Relaxed structures from a DFT study of Al on Zr's site next to Si on Hf's site in HfZrO4 (Pc); polar orthorhombic phase, Hf and Zr in alternate (001) planes

They can include metastable forms, forms that only their symmetry keeps from distorting, and reference structures, such as a clean host or a free molecule. Many lattices were held, and may come from another functional. Learned potentials proposed many of the starting structures, and made any amorphous part.

A supercell with the defect (1 Al, 15 Hf, 64 O, 1 Si and 15 Zr atoms, charge -1), relaxed in r2SCAN:
96
Lattice="10.5309 0 -0.0159 -0.0154 5.0511 10.1562 5.2654 -10.1022 -0.008" pbc="T T T"
Hf 10.689 -8.984 0
Hf 8.1 -6.162 0.006
Hf 10.718 -3.869 -0.004
Si 8.213 -1.355 0.021
Hf 5.523 -8.814 0.102
Hf 5.504 -3.711 0.138
Hf 2.888 -1.213 0.121
O 7.128 -0.192 0.797
O 12.001 -5.24 1.244
O 6.789 -5.096 1.295
O 4.124 -4.852 1.269
O 9.399 -4.879 1.269
O 1.612 -0.087 1.306
O 4.365 -0.049 1.349
O 9.558 0.243 1.328
O 8.601 -2.098 1.591
O 8.682 -7.298 1.702
O 11.314 -7.985 1.755
O 6.102 -7.805 1.813
O 13.923 -7.269 1.75
O 11.283 -2.847 1.756
O 5.961 -2.717 1.911
O 3.405 -2.223 1.873
Zr 7.783 1.032 2.371
Zr 10.41 -6.292 2.503
Zr 13.029 -3.887 2.536
Zr 10.438 -1.171 2.528
Zr 5.112 -6.214 2.564
Zr 7.759 -3.723 2.584
Zr 2.581 1.209 2.641
Al 4.948 -1.322 2.714
O 6.404 -0.302 3.589
O 11.733 -5.272 3.775
O 6.468 -5.224 3.837
O 9.107 -4.917 3.79
O 1.197 -0.175 3.848
O 3.848 0.075 3.822
O 9.09 0.153 3.812
O 3.82 -4.899 3.857
O 9.71 -2.287 4.187
O 9.747 -7.341 4.261
O 15.073 -7.263 4.326
O 12.392 -2.859 4.296
O 4.525 -2.235 4.335
O 7.158 2.123 4.295
O 7.158 -7.912 4.38
O 7.167 -2.898 4.414
Hf 13.296 -6.307 5.039
Hf 10.684 -3.913 5.03
Hf 8.047 -1.188 5.049
Hf 5.449 1.087 4.96
Hf 8.034 -6.2 5.07
Hf 5.397 -3.885 5.118
Hf 2.791 -1.227 5.119
Hf 10.675 1.171 5.101
O 11.943 -5.264 6.246
O 9.297 -4.864 6.328
O 6.676 -0.193 6.278
O 11.956 -0.162 6.336
O 4.064 0.186 6.327
O 9.302 0.153 6.334
O 6.667 -5.248 6.368
O 14.57 -4.864 6.407
O 11.223 -2.826 6.736
O 8.584 -2.191 6.837
O 5.955 2.164 6.807
O 8.577 2.828 6.82
O 3.275 2.872 6.845
O 5.934 -2.846 6.872
O 3.318 -2.186 6.883
O 11.157 2.167 6.92
Zr 10.324 -6.279 7.557
Zr 7.684 -3.854 7.634
Zr 12.931 -3.928 7.639
Zr 5.075 -1.154 7.633
Zr 10.37 -1.221 7.618
Zr 2.459 1.19 7.632
Zr 7.705 1.202 7.59
Zr 15.556 -6.24 7.685
O 11.393 -4.97 8.615
O 6.28 -5.108 8.917
O 11.705 -0.151 8.885
O 6.437 -0.011 8.923
O 3.784 0.145 8.893
O 9.077 0.227 8.893
O 13.987 -5.224 8.952
O 8.916 -4.862 8.988
O 12.39 -2.789 9.346
O 7.137 -2.713 9.378
O 4.493 -2.263 9.38
O 9.782 -2.2 9.396
O 1.872 2.26 9.43
O 4.51 2.822 9.369
O 7.209 2.494 9.469
O 9.722 2.864 9.536
Hf 13.322 -1.199 10.13

A supercell with the defect (1 Al, 15 Hf, 64 O, 1 Si and 15 Zr atoms, charge -1), relaxed in HSE06:
96
Lattice="10.5309 0 -0.0159 -0.0154 5.0511 10.1562 5.2654 -10.1022 -0.008" pbc="T T T"
Hf 10.695 -8.983 0.003
Hf 13.336 -6.263 -0.02
Hf 8.111 -6.17 0.022
Hf 10.72 -3.86 0.006
Si 8.217 -1.358 0.016
Hf 5.535 -8.794 0.118
Hf 2.905 -1.23 0.142
Hf 5.526 -3.697 0.166
O 7.148 -0.186 0.799
O 12.024 -5.228 1.248
O 6.821 -5.073 1.297
O 4.146 -4.863 1.267
O 9.43 -4.899 1.271
O 1.634 -0.07 1.3
O 4.387 -0.067 1.34
O 9.574 0.243 1.333
O 8.615 -2.109 1.578
O 11.334 -7.972 1.736
O 8.702 -7.315 1.699
O 13.941 -7.283 1.74
O 11.302 -2.826 1.743
O 6.12 -7.778 1.811
O 5.984 -2.71 1.919
O 3.425 -2.246 1.866
Zr 7.787 1.031 2.374
Zr 10.415 -6.3 2.512
Zr 13.029 -3.888 2.545
Zr 10.435 -1.169 2.533
Zr 5.108 -6.212 2.576
Zr 7.768 -3.716 2.602
Al 4.96 -1.32 2.718
Zr 2.573 1.219 2.658
O 6.394 -0.284 3.59
O 11.72 -5.26 3.773
O 6.456 -5.209 3.837
O 9.096 -4.928 3.791
O 1.18 -0.159 3.842
O 3.832 0.077 3.824
O 9.075 0.138 3.812
O 3.807 -4.911 3.854
O 9.742 -7.351 4.245
O 9.699 -2.301 4.166
O 12.413 -7.966 4.27
O 15.063 -7.272 4.314
O 12.385 -2.848 4.282
O 4.521 -2.238 4.328
O 7.148 -7.899 4.373
O 7.162 -2.886 4.408
Hf 13.291 -6.314 5.045
Hf 10.683 -3.909 5.037
Hf 5.448 1.091 4.965
Hf 8.032 -6.199 5.079
Hf 5.398 -3.874 5.129
Hf 2.794 -1.232 5.127
Hf 8.049 -1.193 5.066
Hf 10.673 1.177 5.112
O 11.95 -5.254 6.245
O 9.304 -4.876 6.329
O 6.69 -0.176 6.283
O 11.966 -0.153 6.337
O 9.314 0.142 6.34
O 4.076 0.173 6.326
O 6.678 -5.232 6.367
O 14.576 -4.872 6.408
O 11.229 -2.815 6.727
O 8.594 -2.206 6.83
O 5.962 2.18 6.801
O 8.581 2.812 6.807
O 3.284 2.858 6.834
O 5.945 -2.827 6.861
O 3.327 -2.206 6.866
O 11.164 2.182 6.909
Zr 10.315 -6.282 7.565
Zr 7.674 -3.853 7.646
Zr 12.924 -3.931 7.638
Zr 5.065 -1.152 7.641
Zr 10.366 -1.225 7.626
Zr 2.447 1.193 7.638
Zr 7.698 1.205 7.603
Zr 15.545 -6.238 7.688
O 11.374 -4.957 8.607
O 13.96 -5.25 8.931
O 6.233 -5.063 8.893
O 11.675 -0.135 8.885
O 6.41 0.007 8.919
O 3.739 0.105 8.868
O 9.055 0.212 8.895
O 8.893 -4.891 8.981
O 12.389 -2.784 9.327
O 7.139 -2.699 9.371
O 4.492 -2.271 9.373
O 9.779 -2.215 9.384
O 1.869 2.273 9.416
O 4.512 2.801 9.363
O 7.209 2.495 9.469
O 9.72 2.857 9.518

A supercell with the defect (1 Al, 15 Hf, 64 O, 1 Si and 15 Zr atoms, charge -1), relaxed in PBEsol:
96
Lattice="10.5309 0 -0.0159 -0.0154 5.0511 10.1562 5.2654 -10.1022 -0.008" pbc="T T T"
Hf 10.686 -8.978 -0.003
Hf 8.102 -6.163 0.001
Hf 10.72 -3.874 -0.005
Si 8.226 -1.349 0.031
Hf 5.518 -8.816 0.099
Hf 5.501 -3.715 0.128
Hf 2.88 -1.211 0.111
O 7.113 -0.191 0.807
O 11.996 -5.246 1.249
O 6.777 -5.112 1.3
O 4.117 -4.856 1.273
O 9.393 -4.883 1.274
O 1.596 -0.098 1.313
O 9.539 0.218 1.31
O 4.342 -0.034 1.353
O 8.601 -2.111 1.608
O 8.68 -7.299 1.706
O 13.929 -7.277 1.745
O 11.314 -7.983 1.76
O 6.095 -7.82 1.818
O 11.28 -2.854 1.762
O 5.964 -2.73 1.907
O 3.403 -2.228 1.862
Zr 7.781 1.034 2.37
Zr 10.406 -6.291 2.505
Zr 13.026 -3.891 2.531
Zr 10.435 -1.174 2.528
Zr 5.111 -6.214 2.557
Zr 7.749 -3.737 2.58
Zr 2.577 1.2 2.631
Al 4.949 -1.322 2.711
O 6.412 -0.298 3.598
O 11.736 -5.274 3.777
O 6.469 -5.228 3.839
O 9.109 -4.911 3.792
O 3.848 0.085 3.833
O 9.096 0.161 3.805
O 3.823 -4.898 3.854
O 1.199 -0.179 3.85
O 9.718 -2.273 4.199
O 9.756 -7.327 4.269
O 15.076 -7.257 4.322
O 12.398 -2.864 4.295
O 4.524 -2.232 4.34
O 7.163 2.121 4.294
O 7.165 -7.916 4.375
O 7.168 -2.899 4.407
Hf 13.299 -6.305 5.038
Hf 10.686 -3.912 5.027
Hf 8.048 -1.184 5.043
Hf 5.451 1.093 4.964
Hf 8.037 -6.2 5.069
Hf 5.4 -3.887 5.116
Hf 2.79 -1.226 5.12
Hf 10.679 1.174 5.096
O 11.94 -5.263 6.251
O 9.293 -4.859 6.333
O 6.674 -0.19 6.287
O 11.952 -0.16 6.343
O 4.061 0.191 6.336
O 9.298 0.158 6.335
O 6.664 -5.247 6.374
O 14.567 -4.861 6.407
O 11.223 -2.824 6.738
O 8.583 -2.187 6.839
O 5.958 2.168 6.809
O 8.58 2.831 6.822
O 3.275 2.873 6.848
O 5.935 -2.846 6.874
O 3.319 -2.181 6.889
O 11.161 2.171 6.919
Zr 10.321 -6.273 7.554
Zr 7.681 -3.853 7.631
Zr 12.925 -3.927 7.634
Zr 10.366 -1.214 7.61
Zr 5.074 -1.149 7.628
Zr 2.457 1.188 7.63
Zr 7.705 1.204 7.591
Zr 15.556 -6.234 7.68
O 11.397 -4.972 8.619
O 13.99 -5.215 8.94
O 6.288 -5.115 8.92
O 11.711 -0.157 8.886
O 6.444 -0.017 8.924
O 3.793 0.154 8.897
O 9.084 0.23 8.892
O 8.92 -4.856 8.985
O 12.394 -2.796 9.347
O 7.141 -2.724 9.382
O 4.5 -2.252 9.377
O 9.786 -2.193 9.392
O 1.875 2.249 9.429
O 4.514 2.833 9.367
O 7.215 2.48 9.471
O 9.732 2.872 9.538
Hf 13.324 -1.197 10.126

A supercell with the defect (1 Al, 15 Hf, 64 O, 1 Si and 15 Zr atoms, charge -1), relaxed in RPBE:
96
Lattice="10.5309 0 -0.0159 -0.0154 5.0511 10.1562 5.2654 -10.1022 -0.008" pbc="T T T"
Hf 10.686 -8.982 -0.006
Hf 8.092 -6.167 -0.011
Hf 10.713 -3.878 -0.012
Si 8.236 -1.334 0.049
Hf 5.496 -8.845 0.073
Hf 5.498 -3.711 0.115
Hf 2.871 -1.203 0.092
O 7.092 -0.208 0.815
O 11.976 -5.258 1.241
O 6.754 -5.132 1.294
O 9.366 -4.868 1.269
O 4.104 -4.846 1.266
O 1.572 -0.121 1.308
O 9.514 0.203 1.296
O 4.323 -0.02 1.356
O 8.591 -2.108 1.63
O 8.657 -7.289 1.723
O 11.291 -7.995 1.785
O 6.064 -7.851 1.819
O 13.907 -7.266 1.765
O 11.262 -2.876 1.786
O 5.948 -2.731 1.914
O 3.386 -2.211 1.877
Zr 7.773 1.034 2.369
Zr 10.399 -6.284 2.497
Zr 5.112 -6.22 2.543
Zr 13.029 -3.893 2.521
Zr 10.437 -1.178 2.522
Zr 7.742 -3.748 2.565
Zr 2.574 1.183 2.608
Al 4.947 -1.319 2.708
O 6.419 -0.315 3.584
O 11.748 -5.291 3.769
O 6.478 -5.243 3.827
O 3.834 -4.884 3.846
O 9.117 -4.896 3.782
O 1.212 -0.196 3.843
O 3.857 0.095 3.821
O 9.107 0.177 3.795
O 9.739 -2.249 4.229
O 9.776 -7.302 4.295
O 15.092 -7.241 4.338
O 12.417 -2.882 4.312
O 7.182 2.1 4.314
O 7.186 -2.917 4.42
O 4.541 -2.215 4.352
O 1.915 2.168 4.388
Hf 13.301 -6.301 5.031
Hf 10.689 -3.912 5.022
Hf 8.043 -1.179 5.03
Hf 5.449 1.094 4.959
Hf 8.037 -6.204 5.061
Hf 5.4 -3.891 5.107
Hf 2.79 -1.224 5.113
Hf 10.68 1.171 5.085
O 11.933 -5.272 6.25
O 9.285 -4.845 6.329
O 6.66 -0.204 6.281
O 11.94 -0.17 6.336
O 4.048 0.205 6.332
O 9.284 0.172 6.327
O 6.651 -5.261 6.369
O 14.559 -4.851 6.405
O 11.216 -2.832 6.756
O 5.947 2.157 6.828
O 8.572 2.847 6.841
O 5.923 -2.86 6.892
O 3.308 -2.168 6.909
O 8.569 -2.172 6.858
O 11.15 2.16 6.937
O 3.262 2.887 6.868
Zr 10.328 -6.267 7.548
Zr 7.687 -3.855 7.62
Zr 12.933 -3.925 7.636
Zr 10.363 -1.212 7.603
Zr 5.077 -1.147 7.622
Zr 2.46 1.187 7.624
Zr 7.708 1.207 7.583
Zr 15.561 -6.236 7.673
O 11.422 -4.996 8.628
O 6.327 -5.157 8.924
O 11.723 -0.172 8.877
O 6.457 -0.029 8.918
O 3.815 0.181 8.897
O 9.092 0.246 8.884
O 14.029 -5.174 8.966
O 8.939 -4.837 8.977
O 12.403 -2.809 9.368
O 7.142 -2.747 9.392
O 4.507 -2.24 9.386
O 9.795 -2.179 9.408
O 1.884 2.23 9.447
O 4.52 2.851 9.373
O 7.229 2.49 9.481
O 9.742 2.894 9.563
Hf 13.324 -1.189 10.119
